Q: What does HSE06 give for ordered Sn0.2Si0.8C [P3m1, No. 156] ((0001) plane strained biaxially by -3.6%)?
A: The theoretical E_gap is 0.99 eV.